Q: What does PET-MAD-S 1.6 (machine-learned potential) give for KTl2AgH4 (Imm2) (remark: doubtful: the cell and its end members may not have kept one structure)?
A: The mixing energy relative to Tl₃AgH₄ and K₃AgH₄ in the Imm2 structure is -21.44 meV per atom.